Relaxed structures from a DFT study of dicobalt hexacarbonyl tert-butylacetylene adsorbed on Si(110), with one H on each top Si atom

They can include metastable forms and reference structures, such as a clean host or a free molecule. Learned potentials proposed many of the starting structures, and made any amorphous part.

A slab (C12Co2H42O6Si80), relaxed in r2SCAN+rVV10 with the first 32 atoms held:
142
Lattice="13.3149 0 0 -4.4383 12.5534 0 0 0 34" pbc="T T F"
H 2.933 2.634 5
H 9.59 2.634 5
H -0.713 2.858 5
H 5.944 2.858 5
H -1.506 5.772 5
H 5.152 5.772 5
H 1.506 5.997 5
H 8.163 5.997 5
H 0.713 8.911 5
H 7.371 8.911 5
H -2.933 9.135 5
H 3.725 9.135 5
H -3.725 12.049 5
H 2.933 12.049 5
H -0.713 12.273 5
H 5.944 12.273 5
Si 0 0 6.214
Si 6.657 0 6.214
Si 0 2.354 6.214
Si 6.657 2.354 6.214
Si 2.219 3.138 6.214
Si 8.877 3.138 6.214
Si 2.219 5.492 6.214
Si 8.877 5.492 6.214
Si -2.219 6.277 6.214
Si 4.438 6.277 6.214
Si -2.219 8.63 6.214
Si 4.438 8.63 6.214
Si 0 9.415 6.214
Si 6.657 9.415 6.214
Si 0 11.769 6.214
Si 6.657 11.769 6.214
Si 3.328 0 8.128
Si 9.985 -0.001 8.127
Si 3.328 2.354 8.129
Si 9.987 2.352 8.126
Si -1.11 3.138 8.129
Si 5.546 3.138 8.129
Si -1.109 5.491 8.129
Si 5.546 5.491 8.129
Si 1.109 6.277 8.129
Si 7.765 6.277 8.125
Si 1.11 8.63 8.128
Si 7.768 8.629 8.126
Si -3.329 9.416 8.126
Si 3.329 9.415 8.129
Si -3.329 11.769 8.129
Si 3.328 11.768 8.129
Si -0.001 0.001 10.05
Si 0 2.355 10.05
Si 6.656 2.352 10.048
Si 2.218 3.138 10.049
Si 8.875 3.138 10.041
Si 8.876 5.491 10.041
Si -2.22 6.277 10.049
Si 4.434 6.276 10.048
Si -2.218 8.63 10.042
Si 4.439 8.629 10.049
Si 0.001 9.415 10.047
Si 6.659 9.412 10.044
Si -0.002 11.769 10.048
Si 6.659 11.764 10.042
Si 2.217 12.552 10.049
Si 2.215 5.492 10.051
Si 3.327 -0.001 11.969
Si 9.988 2.347 11.953
Si 3.326 2.353 11.97
Si -1.111 3.138 11.971
Si 5.546 3.136 11.968
Si -1.117 5.494 11.976
Si 5.545 5.49 11.966
Si 1.104 6.278 11.972
Si 7.765 6.273 11.959
Si 1.11 8.632 11.967
Si 7.771 8.628 11.963
Si -3.325 9.415 11.961
Si 3.33 9.413 11.969
Si -3.331 11.769 11.972
Si 3.328 11.768 11.969
Si 5.548 12.55 11.956
Si 6.649 0.003 13.88
Si 13.303 0.002 13.885
Si 0.004 2.348 13.884
Si 6.665 2.346 13.876
Si 2.209 3.143 13.88
Si 8.876 3.121 13.866
Si 2.222 5.488 13.882
Si 8.88 5.462 13.859
Si 4.43 6.278 13.878
Si 11.077 6.286 13.89
Si -2.201 8.634 13.869
Si 4.445 8.623 13.882
Si 0.004 9.423 13.882
Si 6.645 9.431 13.863
Si 0.004 11.766 13.88
Si 6.655 11.773 13.874
H 2.924 2.641 15.094
H 9.593 2.613 15.072
H -0.71 2.854 15.097
H 5.964 2.859 15.094
H -1.521 5.772 15.097
H 5.144 5.766 15.09
H 8.123 5.939 15.058
H 1.512 5.994 15.097
H 0.717 8.917 15.092
H 7.366 8.937 15.075
H 3.74 9.128 15.1
H -2.915 9.181 15.061
H -3.74 12.045 15.1
H 2.923 12.054 15.094
H -0.709 12.275 15.09
H 5.924 12.278 15.073
H 8.953 7.765 16.011
H 6 7.689 16.76
H 7.054 5.36 17.098
C 8.991 7.775 17.086
O 10.07 4.211 17.37
O -0.471 7.558 17.436
O -1.689 10.591 17.434
O 7.295 11.107 17.406
C 10.084 5.28 17.778
C -1.521 7.315 17.815
C 5.849 7.749 17.84
C -2.621 10.048 17.81
C 8.046 10.338 17.798
H 4.863 7.34 18.073
H 5.857 8.799 18.135
C 6.844 5.477 18.163
C 8.271 7.487 18.18
H 5.837 5.101 18.358
Co 10.149 6.92 18.381
Co 9.234 9.195 18.381
C 6.93 6.952 18.588
H 7.551 4.867 18.727
C 10.264 6.642 20.138
C 6.706 7.065 20.094
C 9.15 9.465 20.143
H 5.74 6.633 20.361
H 6.711 8.108 20.413
H 7.481 6.532 20.648
O 10.328 6.461 21.264
O 9.094 9.629 21.271

A slab (C12Co2H42O6Si80), relaxed in r2SCAN+rVV10 with the first 32 atoms held:
142
Lattice="13.3149 0 0 -4.4383 12.5534 0 0 0 34" pbc="T T F"
H 2.933 2.634 5
H 9.59 2.634 5
H -0.713 2.858 5
H 5.944 2.858 5
H -1.506 5.772 5
H 5.152 5.772 5
H 1.506 5.997 5
H 8.163 5.997 5
H 0.713 8.911 5
H 7.371 8.911 5
H -2.933 9.135 5
H 3.725 9.135 5
H -3.725 12.049 5
H 2.933 12.049 5
H -0.713 12.273 5
H 5.944 12.273 5
Si 0 0 6.214
Si 6.657 0 6.214
Si 0 2.354 6.214
Si 6.657 2.354 6.214
Si 2.219 3.138 6.214
Si 8.877 3.138 6.214
Si 2.219 5.492 6.214
Si 8.877 5.492 6.214
Si -2.219 6.277 6.214
Si 4.438 6.277 6.214
Si -2.219 8.63 6.214
Si 4.438 8.63 6.214
Si 0 9.415 6.214
Si 6.657 9.415 6.214
Si 0 11.769 6.214
Si 6.657 11.769 6.214
Si 3.326 0 8.124
Si 9.986 0 8.129
Si 3.33 2.353 8.127
Si 9.988 2.354 8.129
Si -1.11 3.139 8.128
Si 5.547 3.141 8.124
Si -1.109 5.492 8.129
Si 5.549 5.494 8.129
Si 1.109 6.277 8.128
Si 7.768 6.277 8.129
Si 1.11 8.629 8.129
Si 7.767 8.63 8.13
Si -3.329 9.414 8.129
Si 3.328 9.415 8.129
Si -3.33 11.767 8.129
Si 3.33 11.768 8.126
Si 6.657 0.001 10.041
Si 13.312 0 10.049
Si 0.001 2.353 10.046
Si 6.661 2.354 10.037
Si 2.219 3.139 10.043
Si 8.88 3.139 10.049
Si 2.22 5.492 10.046
Si 8.878 5.493 10.049
Si 4.437 6.28 10.048
Si -2.219 8.63 10.049
Si 0.001 9.412 10.05
Si 6.657 9.415 10.05
Si 0.001 11.766 10.037
Si -2.217 6.276 10.051
Si 4.437 8.633 10.05
Si 6.655 11.769 10.05
Si 3.323 0.001 11.947
Si 5.545 3.144 11.946
Si 9.985 0.002 11.972
Si 3.328 2.355 11.961
Si 9.993 2.355 11.97
Si -1.101 3.136 11.971
Si -1.106 5.49 11.972
Si 5.547 5.497 11.968
Si 1.116 6.269 11.971
Si 7.769 6.276 11.97
Si 1.111 8.624 11.971
Si 7.768 8.63 11.97
Si -3.327 9.415 11.97
Si 3.327 9.416 11.972
Si -3.333 11.769 11.969
Si 3.325 11.772 11.963
Si 6.669 2.366 13.85
Si 6.633 0.018 13.864
Si 13.311 0.006 13.886
Si 0.012 2.35 13.888
Si 2.22 3.138 13.88
Si 8.876 3.147 13.88
Si 2.229 5.483 13.889
Si 8.884 5.49 13.884
Si 4.433 6.28 13.886
Si 11.091 6.281 13.882
Si -2.215 8.624 13.884
Si 4.446 8.626 13.883
Si -0.008 9.413 13.88
Si 6.652 9.42 13.881
Si -0.006 11.754 13.85
Si 6.665 11.764 13.883
H 5.946 2.91 15.039
H -0.76 12.253 15.041
H 2.956 2.618 15.074
H 9.57 2.63 15.1
H -0.711 2.865 15.089
H -1.512 5.778 15.096
H 5.156 5.777 15.096
H 1.503 5.992 15.09
H 8.169 5.995 15.094
H 0.71 8.931 15.101
H 7.364 8.916 15.095
H -2.929 9.13 15.095
H 3.734 9.133 15.097
H -3.727 12.048 15.098
H 2.917 12.062 15.069
H 5.95 12.266 15.097
H 4.919 1.225 16.079
H 1.881 11.152 17.044
H 7.864 0.72 17.073
C 4.875 1.263 17.154
O 1.082 1.989 17.388
O 3.058 4.662 17.366
O 7.365 4.035 17.459
O -1.486 10.622 17.482
C 2.033 1.51 17.805
C 3.8 3.903 17.791
C 6.431 3.505 17.852
C -1.247 11.672 17.869
C 2.006 11.117 18.128
C 7.925 0.585 18.155
C 5.477 0.822 18.268
Co 3.516 0.744 18.433
Co 4.974 2.721 18.424
H 2.885 10.509 18.353
H 4.327 12.476 18.371
H 8.13 1.552 18.616
H 1.135 10.624 18.563
C 2.192 12.526 18.714
C 3.287 0.561 20.192
C 5.089 3.003 20.182
C 2.282 12.441 20.235
H 3.132 11.82 20.525
H 6.856 0.876 20.677
H 1.379 11.996 20.657
O 3.148 0.444 21.32
O 5.164 3.178 21.308
